DFT results

formula  symmetry  system  method  remark  result
Ti4O  Pmmm  (100) surface, ending in Ti6O2 over Ti6O  DFT (r2SCAN)  -  work function 3.99 eV
magnesium monoxide  -  Tm substitutional on Mg  r2SCAN with HSE06 band edges  further charges may be stable  unpaired electrons outside 4f shells (charge +1) 0.00; unpaired electrons outside 4f shells (charge 0) 1
Mg3As2  Ia-3  As vacancy, site 8a at 0 0 0  r2SCAN with HSE06 band edges  -  emission width at 300 K (electron capture at charge +2) 0.38 eV
S4 Se1 Zn5  #119  (001) surface plane, a half-occupied layer of Zn termination above S, Zn, S, Zn and Se, from the bulk band edges  DFT (r2SCAN)  -  ionization potential 5.72 eV
Co5 Ni4  #139  (110) surface plane, CoNi<sub>2</sub> termination above 3 Co  DFT (r2SCAN)  -  tensile surface stress averaged over directions 1.8 N/m
Mg3 S2 Se1  #71  F substitutional on Se, at the defect's most favorable μ limit  r2SCAN with HSE06 band edges  further charges may be stable  formation energy with Fermi level in mid gap 0.36 eV
MnN  F-43m  (110) surface, ending in MnN over MnN  DFT (r2SCAN)  -  outer atoms move out from slab middle (Mn) -0.20 Å; outer atoms move out from slab middle (N) 0.02 Å
Ag3 O4 Sb1  #91  (110) surface plane, AgO termination above SbO<sub>2</sub>  DFT (r2SCAN)  -  computed gap at face 0.25 eV
6H-Ba<sub>3</sub>ZnSb<sub>2</sub>O<sub>9</sub>  -  neutral vacancy on the Sb sublattice, under antimony-rich conditions  DFT (r2SCAN)  -  unrelaxed formation energy 12.18 eV; change of net moment 1 μB
Mo1 W7  #229  (211) surface plane, 4 W termination above W<sub>3</sub>Mo  DFT (r2SCAN)  -  work function 4.31 eV
elemental silicon  -  pair made of substitutional Au and substitutional N  hybrid DFT (HSE06)  -  transition level above valence band (+1/0) 0.18 eV; transition level below conduction band (+1/0) 0.96 eV; transition level above valence band (0/-1) 0.75 eV; transition level below conduction band (0/-1) 0.40 eV
Ga4 O8 Si1  #12  Al substitutional on Si  r2SCAN with HSE06 band edges  further charges may be stable  emission width at 300 K (electron capture at charge 0) 0.75 eV
Ag2SO3  P21/c  N on O's site, site 4e at 0.16 0.62 0.13, in the growth that favours it most  r2SCAN with HSE06 band edges  -  formation energy with Fermi level at valence band top (charge +1) 2.63 eV; formation energy with Fermi level at valence band top (charge 0) 3.14 eV; formation energy with Fermi level at valence band top (charge -1) 4.29 eV
BaCu2GeSe4  P3121  interstitial H  r2SCAN+rVV10 with HSE06 band edges  further charges may be stable  zero phonon line (electron capture at charge +1) 0.99 eV; relaxation energy (electron capture at charge +1) 0.92 eV
Pd(SO4)2  C2/m  (110) surface, ending in O over O and S  r2SCAN+rVV10  -  computed gap at face 1.58 eV
caesium selenocyanate  #62  self-trapped hole (STH)  r2SCAN+rVV10  -  trapping energy 0.38 eV; level above valence band 1.09 eV; distortion energy 0.71 eV; hopping barrier 0.04 eV
tetragonal lanthanum oxide fluoride  #129  (100) surface plane, LaOF termination above LaOF  DFT (r2SCAN)  -  filled surface states above valence top 0.15 eV; tensile surface stress averaged over directions 0.8 N/m
La4 N3  #166  -  r2SCAN+rVV10  -  volume 21.7 Å³ per atom
Mg0.938Ag0.062Te  P63mc  random alloy  r2SCAN+rVV10  -  mixing energy 18.4 meV/atom; interaction parameter 0.629 eV per shared site; density 3.92 g/cm³; volume above Vegard's law 0.3 %
Ge1 Si1  -  Pt<sub>i</sub> diffusion, ordered zinc-blende, q = 0  DFT (r2SCAN)  -  migration barrier (in all three dimensions) 0.56 eV
Co1 Ga1 Pr1  #62  (001) surface plane, Pr termination above Ga  DFT (r2SCAN)  -  tensile surface stress averaged over directions 1.7 N/m
Ba1 Ga4 O7  #31  Ga interstitial  r2SCAN with HSE06 band edges  further charges may be stable  unpaired electrons (charge +3) 0.00; unpaired electrons (charge +2) 1; unpaired electrons (charge +1) 0.00
polar orthorhombic zirconium oxide  -  C substitutional on O, 4a site at x = 0.13, y = 0.43, z = 0.36, growth conditions giving the lowest defect formation energy  r2SCAN with HSE06 band edges  further charges may be stable  formation energy with Fermi level at valence band top (charge -2) 10.59 eV
Ge1 La1 Sc1  #139  (101) surface plane, a half-occupied layer of Sc termination above La  DFT (r2SCAN)  -  work function 2.68 eV